First-principles data

[AM05] rutile WO₂: density of states within about 0.2 eV of the Fermi level = 0.293 states/eV per atom
[LDA] K₂RuF₆ (space group P3̄m1, no. 164): density of states within about 0.2 eV of the Fermi level = 0.817 states/eV per atom, spin polarisation near the Fermi level = -100 %, largest spin moment on one atom = 1.354 μB
[LDA] L12 VCo₃: density of states within about 0.2 eV of the Fermi level = 0.788 states/eV per atom, mean Fermi velocity = 2.985 10⁵ m/s
[r²SCAN] W₂Co₃PtNi₂ (space group Pmm2, no. 25), ε_[001] = -1.5%, uniaxial: density of states within about 0.2 eV of the Fermi level = 0.734 states/eV per atom, energy relative to the unstrained cell = 2.460 meV/atom, uniaxial stress, positive in tension = -4.248 GPa
[PBEsol+SOC] FePtPdNi₅ (space group P4/mmm, no. 123): density of states within about 0.2 eV of the Fermi level = 1.183 states/eV per atom, largest spin moment on one atom = 2.837 μB, largest orbital moment on one atom, in size = 0.068 μB
[HSE06] YPd₄Cu₂Si (space group R3̄m, no. 166), (0001)-plane biaxial strain: -1.5%: density of states within about 0.2 eV of the Fermi level = 0.359 states/eV per atom, energy relative to the unstrained cell = 4.649 meV/atom, mean in-plane stress, positive in tension = -3.402 GPa
[r²SCAN] V8CrMo (space group C2/m): density of states within about 0.2 eV of the Fermi level = 1.350 states/eV per atom
[r²SCAN] V₃Cr₃Ge₂ (space group R32, no. 155), (0001)-plane biaxial strain: -1.6%: density of states within about 0.2 eV of the Fermi level = 0.455 states/eV per atom, energy relative to the unstrained cell = 8.828 meV/atom, mean in-plane stress, positive in tension = -7.186 GPa
[r2SCAN+D3(BJ)] Al₂Cu (space group I4/mmm, no. 139): density of states within about 0.2 eV of the Fermi level = 0.328 states/eV per atom, mean Fermi velocity = 11.73 10⁵ m/s
[PBEsol] ScNi4Zn (space group F-43m): density of states within about 0.2 eV of the Fermi level = 0.638 states/eV per atom, shear modulus (Hill average) = 77.54 GPa, Young's modulus (Hill average) = 202.2 GPa, elastic constant C11 = 254.3 GPa, elastic constant C12 = 130.7 GPa, elastic constant C44 = 90.25 GPa
[MS-B86bl] TiPdPt₆ (space group C2/m, no. 12): density of states within about 0.2 eV of the Fermi level = 1.016 states/eV per atom
[vdW-DF2] TiFe3PtNi (space group Pm), on the lattice of MnFe3PtNi (remark: doubtful): density of states within about 0.2 eV of the Fermi level = 0.856 states/eV per atom, spin polarisation near the Fermi level = -11.43 %, largest spin moment on one atom = 2.404 μB
[HSE06] TiFeN (space group P4/nmm): density of states within about 0.2 eV of the Fermi level = 0.237 states/eV per atom, spin polarisation near the Fermi level = -9.25 %, shear modulus (Hill average) = 134.6 GPa, Young's modulus (Hill average) = 333.7 GPa, elastic constant C11 = 398.4 GPa, elastic constant C12 = 165.2 GPa
[HSE06] PtCu (space group P2₁3, no. 198): density of states within about 0.2 eV of the Fermi level = 0.393 states/eV per atom
[GFN1-xTB (tight binding)] 1T-NbSe2 (space group P-3m1), -2.4% uniaxial strain along [1-100]: density of states within about 0.2 eV of the Fermi level = 1.173 states/eV per atom, mean Fermi velocity = 2.186 10⁵ m/s, energy relative to the unstrained cell = 1.394 meV/atom, uniaxial stress, positive in tension = -1.307 GPa
[PBEsol] HfTi3MoC5 (space group R3m): density of states within about 0.2 eV of the Fermi level = 0.272 states/eV per atom